Computed values

Crystal & Case & Method & Remark & Quadrupole coupling C_Q of ¹⁷O [MHz] & Field-gradient asymmetry η \\
\hline
amorphous-phase InGaZnO4 & O atom (bonded to 1 In, 1 Ga and 2 Zn at 1.83 to 2.28 Å), quenched, defect-free, sample ID 2 & r²SCAN & such values missed their lab check; a learned potential made the glass & 2.06 & 0.32 \\